{"formula": "V₂₅O₃₂", "sg": "P1, #1", "xc": "r2SCAN+U", "highest magnetic moment on any atom [Bohr magnetons]": 2.12, "μ_0M_s [T]": 0.00, "energy advantage of parallel spin alignment over the best alternative arrangement [meV per magnetic atom]": -125}
{"formula": "Ba₂Ca₃Mg₂", "sg": "Cmmm, #65", "xc": "r2SCAN+rVV10", "remark": "the magnetic order is undecided", "highest magnetic moment on any atom [Bohr magnetons]": 0.02, "μ_0M_s [T]": 0.01}
{"formula": "Al₂₄TiB₇N₃₂", "sg": "P1, #1", "xc": "DFT-r2SCAN", "remark": "the magnetic order is undecided", "highest magnetic moment on any atom [Bohr magnetons]": 0.57, "μ_0M_s [T]": 0.02, "energy advantage of parallel spin alignment over the best alternative arrangement [meV per magnetic atom]": 0.0}
{"formula": "Fe₄Ir", "sg": "R3̄m, #166", "xc": "DFT-r2SCAN", "highest magnetic moment on any atom [Bohr magnetons]": 2.97, "μ_0M_s [T]": 2.27, "magnitude of the spin polarisation P at the Fermi energy [%]": 20, "energy advantage of parallel spin alignment over the best alternative arrangement [meV per magnetic atom]": 119}
{"formula": "BiNi₂SbO₆", "sg": "P1̄, #2", "xc": "r2SCAN+U+rVV10", "highest magnetic moment on any atom [Bohr magnetons]": 1.68, "μ_0M_s [T]": 0.00, "energy advantage of parallel spin alignment over the best alternative arrangement [meV per magnetic atom]": -36}
{"formula": "Pb₇Ga₁₆CrTe₁₆Se₁₆", "sg": "C2, #5", "xc": "HSEsol", "remark": "the magnetic order is undecided", "highest magnetic moment on any atom [Bohr magnetons]": 3.65, "μ_0M_s [T]": 0.03}
{"formula": "Fe7Co2", "sg": "P-3m1", "xc": "r2SCAN+rVV10", "highest magnetic moment on any atom [Bohr magnetons]": 2.87, "μ_0M_s [T]": 2.51, "magnitude of the spin polarisation P at the Fermi energy [%]": 19, "energy advantage of parallel spin alignment over the best alternative arrangement [meV per magnetic atom]": 151}
{"formula": "TiCrC₂", "sg": "P6₃/mmc, #194", "xc": "r2SCAN+rVV10", "remark": "the magnetic order is undecided", "highest magnetic moment on any atom [Bohr magnetons]": 0.54, "μ_0M_s [T]": 0.00, "magnitude of the spin polarisation P at the Fermi energy [%]": 0.00, "energy advantage of parallel spin alignment over the best alternative arrangement [meV per magnetic atom]": -3}
{"formula": "Ca₂PtRhO₆", "sg": "P2₁/c, #14", "xc": "DFT-r2SCAN", "remark": "the magnetic order is undecided", "highest magnetic moment on any atom [Bohr magnetons]": 0.47, "μ_0M_s [T]": 0.00, "energy advantage of parallel spin alignment over the best alternative arrangement [meV per magnetic atom]": -1}
{"formula": "NiPt₄Zn₃", "sg": "I4/mmm, #139", "xc": "DFT-r2SCAN", "remark": "the magnetic order is undecided", "highest magnetic moment on any atom [Bohr magnetons]": 0.99, "μ_0M_s [T]": 0.00, "magnitude of the spin polarisation P at the Fermi energy [%]": 0.00, "energy advantage of parallel spin alignment over the best alternative arrangement [meV per magnetic atom]": -4}
{"formula": "Mn₂Ti₃O₈", "sg": "P4₃32, #212", "xc": "DFT-r2SCAN", "highest magnetic moment on any atom [Bohr magnetons]": 3.92, "μ_0M_s [T]": 0.00, "energy advantage of parallel spin alignment over the best alternative arrangement [meV per magnetic atom]": -15}
{"formula": "TbMnO₄", "sg": "I4₁/amd, #141", "xc": "r2SCAN+U", "remark": "4f moments left out", "highest magnetic moment on any atom [Bohr magnetons]": 1.53, "μ_0M_s [T]": 0.00, "energy advantage of parallel spin alignment over the best alternative arrangement [meV per magnetic atom]": -6}